Computed values

Compound & Case & Theory & Local spin population from Voronoi analysis [electrons] \\
\hline
AlN & substitutional scandium impurity at the aluminum site paired with a substitutional zirconium impurity at the aluminum site, charge 0, spin 1/2, about C1 symmetry, nucleus: Sc with 4 N at 2.05 to 2.10 Å, part of the defect, 3.02 Å from the atom with the most spin & DD-PBE0 on HSE06 geometries & 0.288 \\